At the r2SCAN+U+rVV10 shifted to the HSE06 gap level, Br8Cs2Hg2Ni (C2/m) shows a direct-transition absorption onset at α = 1 × 10⁴ cm⁻¹ of 3.38 eV, a calculated E_onset − E_g of 0.42 eV, a direct-transition absorption onset at α = 10 × 10⁴ cm⁻¹ of 3.85 eV, a direct-transition absorption coefficient α(589 nm) of 0.00 per μm and a maximum theoretical PV efficiency for a 0.5-micrometer-thick absorber (direct absorption only) of 1.8 %.